vitreous Zn2SiO4, reaction Si-O + H2 → Si-H + H-O of one molecule with one Si-O bond, at a representative 1.68 Å Si–O bond, attacked Si coordinated by 4 O, leaving O by 1 Si and 3 Zn at 87°, 108° and 108° to the bond
functional: r²SCAN+rVV10
remark: a learned potential made the glass; other bonds change too; reducing the cations instead may be far more favourable; the highest of 2 saddles
zero-point correction to E_TS, with the free gas and the empty glass as reference: 0.22 eV

AlSb (F-43m), Au substituting for Al at the Al core of a 90° Shockley partial, Burgers vector 1/6⟨112⟩, line along ⟨110⟩, glide plane (111), core structure: glide set, with the double-period reconstruction, one defect per 17.5 Å of line
functional: HSE06 on r²SCAN geometries
remark: the same calculation in r2SCAN missed its lab check in Si
binding energy to the dislocation (positive = attractive) at a Fermi level 0.37 eV above the VBM: 1.95 eV
binding energy to the dislocation (positive = attractive) at a Fermi level 1.15 eV above the VBM: 0.57 eV

the aqueous equilibrium [Au(NO3)(H2O)3]²⁺ + NO3⁻ ⇌ [Au(NO3)2(H2O)2]⁺ + H2O, ligand, in any protonation state: nitrate
functional: ωB97M-V/SMD//B3LYP-D4 with no outer waters
remark: this method missed its lab check; the method's mean absolute error on like measurements is 9.3 log units
log10 of the complex formation constant at 25 °C: 9.1
standard reaction free energy ΔG° at 25 °C: -52.1 kJ mol⁻¹

alpha-Al2O3 (R-3c), C on O's site next to C on O's site, in its lowest form at each charge
functional: DD-r²SCAN
remark: the supercell may bias an open shell's anisotropy; not checked against measurements
lowest principal elastic dipole moment at charge 0 (positive sign: defect expands the lattice): 1.4 eV
second-largest principal component of the elastic dipole tensor for charge state 0 (positive if the defect expands the lattice): 21.1 eV
largest principal value of the elastic dipole tensor in charge state 0 (positive for lattice expansion): 23.8 eV